LAK on r2SCAN geometries predicts that a Zn atom (bonded to 5 O at 1.90 to 2.18 Å) in amorphous InGaZnO4 of low density (5.53 g/cm³) (defect-free, quenched sample 6) (remark: such values missed their lab check; a learned potential made the glass) has a ⁶⁷Zn NMR quadrupolar coupling parameter C_Q of -10.7 MHz.

PBEsol ΔSCF on r2SCAN+rVV10 geometries gives a Cl atom (bonded to 2 Hf of the surface) of the adsorbed product of the step MoO2Cl2 → MoO2Cl* + Cl* on bare (1̄11) surface of monoclinic HfO₂ (surface coverage 0.76 nm⁻²) (remark: not checked against measurements; the product may have lower forms) a Cl 2p3/2 core-level shift (CLS) from the line of Cl bound to Mo in gas-phase MoO₂Cl₂ of -3.05 eV.

transition-state theory on optB88-vdW//r2SCAN+rVV10 predicts that the reaction HfCp2Cl2 → C10H9Cl2Hf* + H* (by C-H scission; HfCp2Cl2 = dichlorobis(cyclopentadienyl)hafnium) on clean copper (111) surface (0.88 nm² slab cell, gas phase at 10 Pa) (remark: r2SCAN+rVV10 missed its lab check on sticking probabilities; assumes that the H is carried off) has a log10(net TOF / s⁻¹) at 150 °C, without competing reactions of -8.1, a log10(net TOF / s⁻¹) at 250 °C, without competing reactions of -6.8, a log10(net TOF / s⁻¹) at 350 °C, without competing reactions of -5.9 and a log10(net TOF / s⁻¹) at 450 °C, without competing reactions of -5.2.

transition-state theory on HSE06-D3(BJ)//r2SCAN+rVV10 gives the reaction O-H* + MoO2Cl2 → O-MoO2Cl* + HCl on amorphous Ta₂O₅ with 4.7 OH per 100 Å² of surface (1.27 nm² slab cell, gas phase at 10 Pa) (remark: r2SCAN+rVV10 missed its lab check on sticking probabilities; a higher saddle may lie on the way; a lower path may exist; a proton moves first, over the path's highest saddle; includes a surface proton's move; one patch of a glass that a learned potential made; other bonds change too; the slab has a lower form; with estimated vibrations) a log10(net TOF / s⁻¹) at 150 °C, without competing reactions of 4.3, a log10(net TOF / s⁻¹) at 250 °C, without competing reactions of 4.2, a log10(net TOF / s⁻¹) at 350 °C, without competing reactions of 4.2 and a log10(net TOF / s⁻¹) at 450 °C, without competing reactions of 4.1.

r²SCAN gives an Ir atom inserted into amorphous W₂C (initially placed in the largest voids and relaxed, averaged over sites) (remark: this method missed its lab check; a learned potential made the glass; the glass settled further at some sites; other atoms move most in some hops; single hops understate the barrier to diffusion) an energy barrier of the most facile single hop of 1.95 eV and an E_sol at the saddle point of the easiest hop, referenced to bulk Ir of 2.45 eV.

scalar-relativistic MP2 predicts that the Al–Zn pair (neutral atoms, isolated) (lowest electronic state obtained, classical binary collision, repulsive part of the potential only, energy in the centre-of-mass frame) (remark: not checked against measurements) has a transport cross section at 100 eV of 2.93 Å², a transport cross section at 300 eV of 1.75 Å², a transport cross section at 1000 eV of 0.864 Å² and a transport cross section at 3000 eV of 0.398 Å².

LAK + defect scattering theory gives interstitial F in ZrSi2 (space group Cmcm) (remark: not checked against measurements; a host atom left its site as it relaxed) an average residual resistivity per at.% over crystal directions, dilute limit of 31.5 μΩ cm per at.%.

RPBE on rescaled rev-vdW-DF2 geometries gives the In_Rh substitutional defect 0.5 Å beneath the Si-terminated MnP-type RhSi(011) surface (c > a > b cell setting, In does not stay on the site when relaxed) (remark: the same calculation in rev-vdW-DF2 missed its lab check on pure metals) an In-on-Rh defect formation energy E_f (chemical potentials: gas-phase InH₃ − 3/2 H₂ for In, elemental solid for Rh) of -0.28 eV.

PBEsol at r2SCAN's lattice gives the P–H complex (P_N–Hᵢ) in α-GaN (charge +1, Cs symmetry, local vibrational mode: the 2nd highest of 6 found about its light atoms, a bend or wag of H across its bond to N) (remark: the structure may be metastable in r2SCAN) a harmonic vibrational wavenumber of 1102 cm^-1.

r2SCAN ΔSCF on r2SCAN+rVV10 geometries gives a C atom (in C6H16MoN3; bonded to 3 H and N; one of 2 alike) of the adsorbed product of the step O-Mo(NtBu)2(NMe2)* → O-Mo(NtBu)(NMe2)(NH)* + Me2C=CH2 (earlier: Mo(NtBu)2(NMe2)2 binds at O-H and loses NMe2 as HNMe2) on hydroxylated α-cristobalite SiO₂(101) (single silanols, 4.9 OH/nm²) (surface coverage 0.61 nm⁻²) (remark: its lab check passed, but had no case like this; the product may have lower forms) a C 1s core ionization energy (relative to the vacuum level of the surface with no adsorbate, calibrated using one experimental peak) of 291.36 eV.

r2SCAN+rVV10 gives the reaction N-H* + Hf(MeCp)2Me(OMe) → N-Hf(MeCp)2(OMe)* + CH4 (Hf(MeCp)2Me(OMe) = methoxo(methyl)bis(methylcyclopentadienyl)hafnium) on a-Si₃N₄ with 4.3 NH₂/nm² and 4.3 NH/nm² (surface cell area 1.16 nm²) (remark: one patch of a glass that a learned potential made; the slab has a lower form) a d_TS(H–C) of the bond formed in the reaction of 1.43 Å, a d_TS(Hf–N) of the bond formed in the reaction of 2.32 Å, a d_TS(N–H) of the bond cleaved in the reaction of 1.28 Å, a d_TS(Hf–C) of the bond cleaved in the reaction of 2.67 Å and a lower bound on the magnitude of the imaginary vibrational frequency at the transition state of 1189 cm^-1.

r2SCAN-D4//ωB97X-D3(BJ) predicts that F⁻ production by DEA to gas-phase RhF(OH) with Rh(OH) as the neutral fragment (remark: not checked against measurements) has a 0 K thermochemical threshold energy of 1.26 eV.

RPBE predicts that HBr adsorbed on the bare (0001) facet of Ti (coverage 0.84 per nm², reacted: split into Br (on Ti) and H (on Ti), 1 Br-H bond opened) (remark: the same calculation in r2SCAN+rVV10 missed its lab check; the slab's magnetism is unchecked; other products may be lower) has an adsorption energy with surface reaction, referenced to the gas-phase molecule (exothermic negative) of -3.45 eV.

ωB97M-V//r2SCAN+rVV10 predicts that the etch step (*Si)2(*SiH)Si(OH) + HF(g) → (*Si)2SiF(OH) + *SiH2 (HF breaking the Si-Si dimer bond) on Si(100)-(2×1):H with one H on each dimer atom (1.18 nm² supercell) (remark: not checked against measurements) has a binding energy of the reactant on the surface before reaction (negative if bound) of -0.52 eV and a ΔE from the separated reactants to the product of -1.66 eV.

r2SCAN ΔSCF on HSE06 geometries gives an Al atom (bonded to 3 O at 1.73 to 1.79 Å; 1.9 Å from the defect's centre; 4.6 Å into the amorphous Al2O3 from the interface at the Ga face (0001) of Al0.25Ga0.75N) at an O vacancy (charge +1; spin moment 1 μB; 4.8 Å into the amorphous Al2O3 from the interface at the Ga face (0001) of Al0.25Ga0.75N) in a stack of Al2O3 on Al0.25Ga0.75N(0001) (remark: atoms' shifts narrowly missed their lab check; one small model of the interface; the glass has partly ordered; the mean of any spin-split line; atoms move off their sites; the frozen core made Al's shifts 12% off in test molecules; includes this model's interface dipole) a ΔBE(Al 2p) vs. the interior average of defect-free Al₀.₂₅Ga₀.₇₅N of 1.31 eV.

r2SCAN+rVV10 gives wurtzite Al0.67Sc0.33N with Ti on 2.08% of the cation sites and C on 2.08% of the anion sites (stress-free, one quasi-random Al31Sc16TiCN47 cell) a Q_Bader(Al), mean of 2.49 e, a Q_Bader(Sc), mean of 1.88 e, a Q_Bader(Ti), mean of 1.91 e, a Q_Bader(N), mean of -2.28 e and a Q_Bader(C), mean of -2.21 e.

LDA on r2SCAN+rVV10 geometries predicts that a substrate-free Hf₀.₅Zr₀.₅O₂ film 6 cation layers thick, cut parallel to the (010) plane of the antipolar Pbca crystal (Miller indices referred to a 10.0 × 5.2 × 5.1 Å cell, alternating Hf and Zr planes, 2 H₂O adsorbed per 51 Å² cell on each surface) (remark: not checked against measurements; sensitive to the arrangement of H) has an abs. face-to-face vacuum-level offset of 0.24 eV.

transition-state theory on optB88-vdW//r2SCAN+rVV10 predicts that the reaction SiH3Me → SiH2Me* + H* (SiH3Me = methylsilane) on pristine Ge(100) with tilted dimers in a p(2×2) arrangement (1.28 nm² slab cell, gas phase at 10 Pa) (remark: r2SCAN+rVV10 missed its lab check on sticking probabilities; a lower path may exist; the product can fall back, so it assumes a further step that takes 1 s) has a log10(net TOF / s⁻¹) at 150 °C, without competing reactions of -2.8, a log10(net TOF / s⁻¹) at 250 °C, without competing reactions of -2.0, a log10(net TOF / s⁻¹) at 350 °C, without competing reactions of -1.9 and a log10(net TOF / s⁻¹) at 450 °C, without competing reactions of -3.0.

harmonic transition-state theory on RPBE//rev-vdW-DF2 gives SiBr₃N(CH₃)₂(ads) → SiBr₂N(CH₃)₂(ads) + Br(ads) on Si-terminated TaSi₂(101̄2) a log10 k_b (s⁻¹ per site, unit coverages) at 300 °C of -4.0 and a common logarithm of the reaction probability per molecule striking the surface from the gas at 300 °C of -16.7.

PBEsol ΔSCF on r2SCAN geometries predicts that C on O's site next to N on O's site in beta-Ga2O3 (space group C2/m) (charge +1, on the O site with 3 Ga at 1.84 to 1.94 Å, atom: N with 1 C at 1.30 Å and 2 Ga at 1.93 to 2.08 Å, part of the defect) (remark: such values missed their lab check) has a N 1s BE shift referenced to the nitrogen-on-oxygen defect with charge -1 of 2.66 eV.

PBE0-D3(BJ)//ωB97X-D3(BJ) gives the gas-phase reaction MoOCl4 + Si(OH)(OSiH3)3 → MoO(OSi(OSiH3)3)Cl3 + HCl (second reactant: a molecular model of a lone silanol; surface modeled: silica) (remark: not checked against measurements) an enthalpic barrier at 298 K from infinitely separated reactants along the singlet reaction path of -0.9 kJ/mol.

rev-vdW-DF2//r2SCAN+rVV10 predicts that bis(2,4-dimethylpentadienyl)ruthenium adsorbed on clean ruthenium (0001) surface (surface cell area 1.01 nm²) (remark: this method missed its lab check on desorption; crowded by its periodic images; the adsorbed molecule has a nearly broken bond) has an energy change on adsorption of the intact molecule (negative if bound) of -3.01 eV.

scalar-relativistic r2SCAN predicts that the Fe–I pair (neutral atoms, isolated) (lowest-lying state found, rV(r)/(Z_1Z_2) in atomic units) (remark: not checked against measurements) has a screening function χ at an internuclear separation of 0.7 Å of 0.0231, a screening function χ at an internuclear separation of 0.8 Å of 0.0163, a screening function χ at an internuclear separation of 0.9 Å of 0.0116, a screening function χ at an internuclear separation of 1 Å of 0.00819, a screening function χ at an internuclear separation of 1.1 Å of 0.00570 and a screening function χ at an internuclear separation of 1.2 Å of 0.00404.

PBE0-D3(BJ)//ωB97X-D3(BJ) gives the gas-phase dissociative ionization e⁻ + Ni(OMe)2 → Ni(OMe) + OCH3⁺ (rearranged) + 2 e⁻ (remark: not checked against measurements) a 0 K thermochemical threshold energy of 10.96 eV.